Simulation summary

Q: What does PBEsol give for ZrNiCdAl (space group P-6m2)?
A: The single-crystal elastic constant C33 is 219.1 GPa, the single-crystal elastic constant C44 is 61.68 GPa, the Poisson's ratio from the Hill-averaged bulk and shear moduli is 0.298, the polycrystalline longitudinal sound velocity is 5.332 km s⁻¹, the polycrystalline transverse sound velocity is 2.862 km s⁻¹ and the Debye temperature from elastic constants is 370.8 K.

Q: What does PBEsol give for HfTi₂Ru₃ (space group P4/mmm)?
A: The single-crystal elastic constant C33 is 420.1 GPa, the single-crystal elastic constant C44 is 86.51 GPa, the Poisson's ratio from the Hill-averaged bulk and shear moduli is 0.295, the polycrystalline longitudinal sound velocity is 5.862 km s⁻¹, the polycrystalline transverse sound velocity is 3.159 km s⁻¹ and the Debye temperature from elastic constants is 426.3 K.